Calculations on In₃BAs₃Sb (Pmm2, #25) with PET-MAD-S 1.6 (machine-learned potential) (remark: without LO-TO splitting) yield a maximum zone-center phonon frequency (no LO-TO splitting) of 545 1/cm. Calculations on BaAu₅Zn (I-4m2, #119) with PET-OMat-S (machine-learned potential) yield a lowest zone-centre optic mode frequency (negative when imaginary) of 10.24 1/cm. With PBEsol, we obtain for AgLu₂AsSe₂ (I-4m2, #119) a bulk modulus of 52 GPa. With r2SCAN, we obtain for Au5Al (Cmmm) (remark: without LO-TO splitting) a maximum zone-center phonon frequency (no LO-TO splitting) of 187 1/cm. With LDA, we obtain for Ba₂AgO₃ (Immm, #71) a mean density of states in a window of roughly ±0.2 eV centred on E_F of 0.105 states/eV per atom. Calculations on HgZn₅S₄Te₂ (R3, #146) with PET-OMAD-S (machine-learned potential) yield an enthalpy of formation of -0.55 eV atom⁻¹. With LDA, we obtain for ordered In₀.₄Ga₀.₄Al₀.₂P (R3m, #160) a conduction-band effective mass of 0.10 m₀. With LDA, we obtain for Ga₂AlAs₃ (P-3m1, #164) a mean density of states in a window of roughly ±0.2 eV centred on E_F of 0.488 states/eV per atom. With PBEsol, we obtain for BaYNO (P4/mmm, #123) a polycrystalline shear modulus in the Voigt-Reuss-Hill approximation of 65.97 GPa, a VRH Young's modulus of 165.0 GPa, an elastic constant C11 of 228.0 GPa, an elastic constant C12 of 90.04 GPa, an elastic constant C13 of 55.92 GPa and an elastic constant C33 of 157.7 GPa. Calculations on CaIn₂B₂O₇ (R32, #155) (at 2 GPa) with HISS yield a calculated band gap E_g of 5.44 eV. With PBEsol, we obtain for V₆SnSb (Pm-3, #200) a bulk modulus of 184 GPa. Calculations on Au2GaSb (R3m) with r²SCAN-L yield a mean density of states in a window of roughly ±0.2 eV centred on E_F of 0.361 states/eV per atom and a ⟨v_F⟩ of 9.749 10⁵ m/s. With LDA, we obtain for chalcopyrite MgSiAs₂ (I-42d, #122) a lowest zone-centre optic mode frequency (negative when imaginary) of 72.49 1/cm. Calculations on MoS₂ (R-3m, #166) (with the lattice vectors of HfS₂) with vdW-DF yield a mean density of states in a window of roughly ±0.2 eV centred on E_F of 0.992 states/eV per atom, a ⟨v_F⟩ of 1.703 10⁵ m/s, a spin polarization ratio near the Fermi energy of -9.29 % and a largest local magnetic moment (spin contribution) of 0.139 μ_B. With r2SCAN, we obtain for HgBiOSe (C2, #5) a lowest zone-centre optic mode frequency (negative when imaginary) of 15.43 1/cm, a mean electronic dielectric constant ε_∞ of 9.865 and a direction-averaged n(0) of 3.141. With optB88-vdW, we obtain for LiLaRhSb (F-43m, #216) a calculated smallest valence-to-conduction band gap at the same k-point of 0.904 eV.